Computed values

[DFT-r2SCAN] Mg14HfZn (Amm2): N(E_F) with SOC = 0.41 per eV per atom, E_coh (SOC) = 1.93 eV/atom
[r2SCAN+rVV10] NiVTe2 (Pmna): N(E_F) with SOC = 0.22 per eV per atom